Simulation summary

At the r²SCAN+rVV10 level, hexafluoroacetylacetone (enol) adsorbed on Si(100)-(2×1), with one H on each dimer atom (intact molecule, surface coverage 0.85 nm^-2) (remark: at best metastable, as a reacted form is lower in r2SCAN+rVV10) shows an adsorption-induced deformation energy of the surface of 0.00 eV, an adsorbate deformation energy of 0.01 eV, an interaction energy of adsorbate and substrate frozen in their adsorbed geometries of -0.38 eV and a dispersion component of the adsorption energy from the nonlocal correlation functional of -0.31 eV.